With DFT-r2SCAN, we obtain for the (10$\bar{1}$0) surface of Hf$_{6}$CuTe$_{2}$ (#189) (6.5 Å thin film) a surface formation energy of 1.3 J/m2. With HISS, we obtain for the (110) surface of Pb$_{3}$Sn$_{2}$SeTe$_{4}$ (#139) (6.3 Å thin film) (remark: doubtful: it includes the strain energy of another functional's geometry) a surface formation energy of 0.1 J/m2. Calculations on the (11$\bar{2}$0) surface of Bi$_{2}$AsSe (#166) (10.2 Å thin film) with SOGGA (remark: doubtful: it includes the strain energy of another functional's geometry) yield a surface formation energy of 0.5 J/m2. Calculations on the (10-11) surface of Y2Pd4Sn (R-3m) (3.9 Å film) with DFT-r2SCAN yield a surface formation energy of 1.4 J/m2. With rev-vdW-DF2, we obtain for the (001) surface of pyrite-type LiO$_{2}$ (9.6 Å thin film) (remark: doubtful: it includes the strain energy of another functional's geometry) a surface formation energy of 0.1 J/m2. Calculations on the (010) surface of TlNi$_{3}$O$_{6}$ (#12) (4.2 Å thin film) with r2SCAN+rVV10 (remark: doubtful: it includes the strain energy of another functional's geometry) yield a surface formation energy of 1.4 J/m2. With DFT-HSE06, we obtain for the (010) surface of Fe$_{2}$Pt$_{3}$ (#43) (9.7 Å thin film) (remark: doubtful: it includes the strain energy of another functional's geometry) a surface formation energy of 1.8 J/m2. Calculations on the (11$\bar{2}$0) surface of Ba$_{2}$TlPCl$_{2}$ (#187) (8.9 Å thin film) with DFT-PBEsol yield a surface formation energy of 0.4 J/m2. Calculations on the (100) surface of Zr$_{6}$MoRh (#139) (9.3 Å thin film) with r2SCAN+D3(BJ)-ATM yield a surface formation energy of 1.8 J/m2. With r2SCAN+rVV10, we obtain for the (101) surface of K2MnCl4Br2 (I4/mmm) (17.0 Å film) (remark: doubtful: it includes the strain energy of another functional's geometry) a surface formation energy of 0.2 J/m2. Calculations on the (11-20) surface of In2GaNSb2 (P3m1) (8.2 Å film) with r2SCAN+D3(BJ)+SOC (remark: doubtful: it includes the strain energy of another functional's geometry) yield a surface formation energy of 0.3 J/m2. Calculations on the (100) surface of Ba$_{5}$Sr$_{4}$ (#139) (21.5 Å thin film) with DFT-PBEsol yield a surface formation energy of 0.4 J/m2. Calculations on the (11-20) surface of Sc4Cu2ZnAl (R-3m) (4.6 Å film) with PET-MAD-S 1.6 (machine-learned potential) yield a surface formation energy of 1.4 J/m2. With DFT-r2SCAN, we obtain for the (11-20) surface of Ni3Cu (R-3m) (3.7 Å film) (remark: doubtful: it includes the strain energy of another functional's geometry) a surface formation energy of 2.3 J/m2. Calculations on the (110) surface of MgHgS2 (Pmc21) (10.6 Å film) with HSEsol (remark: doubtful: it includes the strain energy of another functional's geometry) yield a surface formation energy of 0.4 J/m2. With DFT-r2SCAN, we obtain for the (100) surface of SrAuAs (#109) (8.8 Å thin film) a surface formation energy of 0.9 J/m2.